the gas-phase ion-pair formation e⁻ + Si(allyl)Me3 → Si(allyl)Me2⁺ + CH3⁻ + e⁻ was studied in PBE0-D3(BJ)//ωB97X-D3(BJ) (remark: not checked against measurements), where its thermochemical threshold energy at 0 K equals 9.68 eV.

the gas-phase dissociative electron attachment e⁻ + MoCl2(PMe3)2 → MoCl(PMe3)2 + Cl⁻ was studied in B2GP-PLYP-D3(BJ)//ωB97X-D3(BJ) (remark: not checked against measurements; a ground state's spin is unsure), where its thermochemical threshold energy at 0 K equals 1.02 eV.

the gas-phase dissociative ionization e⁻ + RuCpCl(CO) → RuCl(CO)⁺ + Cp + 2 e⁻ was studied in B2GP-PLYP-D3(BJ)//ωB97X-D3(BJ) (remark: not checked against measurements), where its thermochemical threshold energy at 0 K equals 13.06 eV.

the gas-phase dissociative electron attachment e⁻ + SnMe2(SiH3) → SnMe(SiH3) + CH3⁻ was studied in B2GP-PLYP-D3(BJ)//ωB97X-D3(BJ) (remark: not checked against measurements), where its thermochemical threshold energy at 0 K equals 1.78 eV.

Cl⁺ fragment ion production via e⁻ + TaCl4(OH) → TaCl3(OH) + Cl⁺ + 2e⁻ in the gas phase was studied in B2GP-PLYP-D3(BJ)//ωB97X-D3(BJ) (remark: not checked against measurements), where its thermochemical threshold energy at 0 K equals 16.80 eV.

the gas-phase ion-pair formation e⁻ + iPr → CMe2⁺ + H⁻ + e⁻ (parent molecule: isopropyl radical) was studied in B2GP-PLYP-D3(BJ)//ωB97X-D3(BJ) (remark: not checked against measurements), where its thermochemical threshold energy at 0 K equals 11.35 eV.

dissociative electron capture by HfCl3(NSi2H6) in the gas phase giving HfCl3 + NSi2H6⁻ was studied in B2GP-PLYP-D3(BJ)//ωB97X-D3(BJ) (remark: not checked against measurements), where its thermochemical threshold energy at 0 K equals 2.29 eV.

the gas-phase dissociative electron attachment e⁻ + SnMe2(iPr) → SnMe(iPr)⁻ + CH3 was studied in r²SCAN-D4//ωB97X-D3(BJ) (remark: not checked against measurements), where its thermochemical threshold energy at 0 K equals 0.66 eV.

dissociative electron ionisation of an isolated Te(NH2)2 molecule into Te(NH2)⁺, neutral NH2 and 2 outgoing electrons was studied in r²SCAN-D4//ωB97X-D3(BJ) (remark: not checked against measurements; a ground state's spin is unsure), where its thermochemical threshold energy at 0 K equals 10.20 eV.

the gas-phase dissociative ionization e⁻ + SnCl(OEt) → Sn(OEt) + Cl⁺ + 2 e⁻ was studied in PBE0-D3(BJ)//ωB97X-D3(BJ) (remark: not checked against measurements), where its thermochemical threshold energy at 0 K equals 17.14 eV.

Within CCSD(T)//ωB97X-D3(BJ), the process e⁻ + CH2FCH2 → CH2FCH⁻ + H (DEA, gas phase, product anion as loosely associated fragments) (parent molecule: 2-fluoroethyl radical) (remark: not checked against measurements) is found to have a thermochemical threshold energy at 0 K of 2.54 eV.

Within ωB97M-V//ωB97X-D3(BJ), the gas-phase dissociative electron attachment e⁻ + InMe2(dmae) → InMe(dmae)⁻ + CH3 (dmae: 2-dimethylaminoethoxo) (remark: not checked against measurements) is found to have a thermochemical threshold energy at 0 K of 1.49 eV.

Br⁺ fragment ion production via e⁻ + RuBr2(CO)3 → RuBr(CO)3 + Br⁺ + 2e⁻ in the gas phase was studied in ωB97M-V//ωB97X-D3(BJ) (remark: not checked against measurements), where its thermochemical threshold energy at 0 K equals 14.02 eV.

the gas-phase dissociative ionization e⁻ + Ni(CO)2(CNMe) → Ni(CO)(CNMe)⁺ + CO + 2 e⁻ (CNMe: methyl isocyanide) was studied in r²SCAN-D4//ωB97X-D3(BJ) (remark: not checked against measurements; the double hybrid and the other functionals disagree), where its thermochemical threshold energy at 0 K equals 8.81 eV.

the gas-phase dissociative electron attachment e⁻ + Cu(acac)(NH3) → Cu(acac)⁻ + NH3 (acac: acetylacetonato) was studied in PBE0-D3(BJ)//ωB97X-D3(BJ) (remark: not checked against measurements), where its thermochemical threshold energy at 0 K equals 0.78 eV.

Within ωB97M-V//ωB97X-D3(BJ), the gas-phase dissociative ionization e⁻ + i-C3F7CN → CF3CFCN + CF3⁺ + 2 e⁻ (parent molecule: heptafluoroisobutyronitrile) is found to have a thermochemical threshold energy at 0 K of 12.39 eV.

dissociative electron attachment to gas-phase GeOF yielding GeO⁻ + F was studied in r²SCAN-D4//ωB97X-D3(BJ) (remark: not checked against measurements), where its thermochemical threshold energy at 0 K equals 2.46 eV.

Within ωB97M-V//ωB97X-D3(BJ), the gas-phase dissociative ionization e⁻ + HOCH2CH2OH → HOCH2CH2O⁺ (rearranged) + H + 2 e⁻ (parent molecule: ethylene glycol) is found to have a thermochemical threshold energy at 0 K of 10.83 eV.

dissociative electron attachment to gas-phase CFCl2I yielding CCl2I⁻ + F was studied in ωB97M-V//ωB97X-D3(BJ) (remark: not checked against measurements), where its thermochemical threshold energy at 0 K equals 2.31 eV.

Within r²SCAN-D4//ωB97X-D3(BJ), the gas-phase ion-pair formation e⁻ + AlMe2(OCH2CF3) → AlMe(OCH2CF3)⁺ (rearranged) + CH3⁻ + e⁻ (remark: not checked against measurements) is found to have a thermochemical threshold energy at 0 K of 9.51 eV.

the gas-phase ion-pair formation e⁻ + CuFCl → CuF⁺ + Cl⁻ + e⁻ was studied in ωB97M-V//ωB97X-D3(BJ) (remark: not checked against measurements), where its thermochemical threshold energy at 0 K equals 9.66 eV.

the gas-phase dissociative electron attachment e⁻ + GaCl(NEtMe) → Ga(NEtMe) + Cl⁻ was studied in ωB97M-V//ωB97X-D3(BJ) (remark: not checked against measurements), where its thermochemical threshold energy at 0 K equals -1.15 eV.

the gas-phase dissociative ionization e⁻ + SiCl3(OCH2CF3) → SiCl2(OCH2CF3)⁺ (rearranged) + Cl + 2 e⁻ was studied in ωB97M-V//ωB97X-D3(BJ) (remark: not checked against measurements), where its thermochemical threshold energy at 0 K equals 11.40 eV.

Within CCSD(T)//ωB97X-D3(BJ), the gas-phase dissociative electron attachment e⁻ + AsH2(iPr) → AsH2⁻ + iPr (remark: not checked against measurements) is found to have a thermochemical threshold energy at 0 K of 1.24 eV.

Within CCSD(T)//ωB97X-D3(BJ), Cl⁺ fragment ion production via e⁻ + CHCl2I → CHClI + Cl⁺ + 2e⁻ in the gas phase is found to have a thermochemical threshold energy at 0 K of 16.01 eV.

the gas-phase ion-pair formation e⁻ + Mg(NMe2)(OH) → Mg(OH)⁺ + NMe2⁻ + e⁻ was studied in r²SCAN-D4//ωB97X-D3(BJ) (remark: not checked against measurements), where its thermochemical threshold energy at 0 K equals 9.62 eV.

O⁺ fragment ion production via e⁻ + Si(O)HBr → SiHBr + O⁺ + 2e⁻ in the gas phase was studied in r²SCAN-D4//ωB97X-D3(BJ) (remark: not checked against measurements), where its thermochemical threshold energy at 0 K equals 19.86 eV.

H⁺ fragment ion production via e⁻ + MoHF → MoF + H⁺ + 2e⁻ in the gas phase was studied in B2GP-PLYP-D3(BJ)//ωB97X-D3(BJ) (remark: not checked against measurements), where its thermochemical threshold energy at 0 K equals 16.10 eV.

Within CCSD(T)//ωB97X-D3(BJ), the dipolar dissociation (DD) channel e⁻ + SnCl(NH2) → Cl⁻ + [Sn(NH2)]⁺ + e⁻ (gas phase) (remark: not checked against measurements) is found to have a thermochemical threshold energy at 0 K of 7.16 eV.

Within PBE0-D3(BJ)//ωB97X-D3(BJ), the gas-phase dissociative electron attachment e⁻ + IrF(CO)2 → Ir(CO)2⁻ + F (remark: not checked against measurements) is found to have a thermochemical threshold energy at 0 K of 2.64 eV.

Within r²SCAN-D4//ωB97X-D3(BJ), gas-phase OH⁺ formation via e⁻ + Ca(OH)2 → Ca(OH) + OH⁺ + 2e⁻ (remark: not checked against measurements) is found to have a thermochemical threshold energy at 0 K of 17.53 eV.

the gas-phase ion-pair formation e⁻ + CH2(SiMe3)2 → (CH3)3SiCHSi(CH3)3⁺ (rearranged) + H⁻ + e⁻ (parent molecule: bis(trimethylsilyl)methane) was studied in PBE0-D3(BJ)//ωB97X-D3(BJ) (remark: not checked against measurements), where its thermochemical threshold energy at 0 K equals 9.40 eV.